r²SCANh gives Ba2LaFeO6 (space group Fm-3m, cubic) (remark: not the ground state) a volume of 15 Å³/atom.
HSE06 gives ZrMoS3Te (space group P3m1, trigonal) (remark: doubtful: it includes the strain energy of another functional's geometry) a formation energy of -0.8 eV atom⁻¹.
PBEsol gives Be2CdHgSe4 (space group I-4, tetragonal) a formation energy of -0.6 eV atom⁻¹.
PBEsol gives TiVSi (space group P4/nmm, tetragonal) (uniaxial strain ε = -1% along [100]) (remark: without LO-TO splitting) a highest Γ-point phonon frequency of 413 1/cm.
PET-OMat-S (machine-learned potential) predicts that BaCaZnCd (space group F-43m, cubic) has a longitudinal wave speed cL in a polycrystal of 3.038 km/s, a polycrystalline transverse sound velocity of 1.766 km/s and a θD^el of 184.0 K.
r²SCAN+D3(BJ) gives KNaHOCl (space group Pm, monoclinic) (remark: doubtful: it includes the strain energy of another functional's geometry) a formation energy of -1.8 eV atom⁻¹.
PBEsol gives Ca3Mg3Ga2 (space group P-62m, hexagonal) a bulk modulus B of 35 GPa.
PET-OMAD-S (machine-learned potential) gives Ta3B2 (space group P4/mbm, tetragonal) a bulk modulus B of 247 GPa.
PBEsol gives ScMo5 (space group C2/m) (-0.75% biaxial strain in the (001) plane) a N(E) within ~0.2 eV of EF of 0.683 states/eV per atom, a strain-induced change in total energy of 2.357 meV per atom and a mean in-plane normal stress in the tension-positive convention of -3.116 GPa.
MACE-MPA-0 (machine-learned potential) predicts that Zr2NbCo2 (space group Immm, orthorhombic) ((001) biaxial strain, ε = +1.2%) has a volume of 17 Å³/atom.
r2SCAN gives FrYSe2 (space group R-3m, rhombohedral) (under uniaxial strain of +1.6% in the [11-20] direction, other dimensions fixed) a strain-induced change in total energy of 1.799 meV per atom and a uniaxial tensile stress (negative in compression) of 1.061 GPa.
Experimentally, Rb2O (Fm-3m) has a formation enthalpy of -339 kJ/mol (298 K). HSE06 predicts that Rb2O (space group P6_3/mmc, hexagonal) (remark: doubtful: it includes the strain energy of another functional's geometry) has a formation energy of -0.9 eV atom⁻¹.
LDA predicts that TaSi2 (space group P4/nmm, tetragonal) (lattice fixed to that of TaGe2) has a N(E) within ~0.2 eV of EF of 0.448 states/eV per atom.
HSE06 gives PtAl4Si (space group P4/mmm, tetragonal) a bulk modulus B of 113 GPa.
r2SCAN predicts that SrNi2Si2 (space group I4/mmm) (-1.2% biaxial strain in the (001) plane) has a lowest Γ-point phonon frequency excluding acoustic modes (imaginary reported as negative) of 129.2 1/cm.
HSE06 predicts that CrB4 (space group Immm, orthorhombic) has a computed band-gap energy of 0.0 eV.